{"formula": "Ta2ZnSO5", "sg": "Amm2", "case": "dopants close together", "xc": "SCAN+rVV10", "computed largest eigenvalue gap in the neighborhood of the Fermi level [eV]": 1.589, "computed energy separation between the highest filled and lowest empty states [eV]": 1.589}